Simulation summary

ordered In0.25Ga0.75Te0.25Se0.75 in P3m1, no. 156, Br_Se defect (site 3 of 3), 1 of 12 replaced
functional: PBE+D3
remark: doubtful: the moment doesn't fit the electron count, so bands are partly filled on this k-mesh
calculated HOMO-LUMO gap: 0.000 eV

ordered Ge0.75Si0.25 in P3m1, no. 156, neutral Ge_Si defect (site 2 of 2), 32 atoms per supercell
functional: PBE
calculated HOMO-LUMO gap: 0.156 eV

InBi4SbTe9 in P1, no. 1, neutral V_Te defect (site 4 of 9), 30 atoms per supercell
functional: PBE+D3(BJ)
calculated HOMO-LUMO gap: 0.000 eV

PdHfSi in Pnma, no. 62, Ag_Pd defect, 1 of 8 replaced
functional: AM05
calculated HOMO-LUMO gap: 0.000 eV